PbBi₂O₆ in P3̄1m
functional: DFT-HSE06
calculated bandgap: 1.23 eV
experiment: optical gap 1.92 eV (PbSb2O6 type, diffuse reflectance)

CsLiZrF6 in P312, +1.5% biaxial strain in the (0001) plane
functional: DFT-HSE06
calculated bandgap: 9.16 eV

Ga4Te2SeS in R3m
functional: TASK
calculated bandgap: 1.64 eV

Ni9PdSn2 in P4/mmm
functional: PBEsol+DMFT
calculated bandgap: 0.00 eV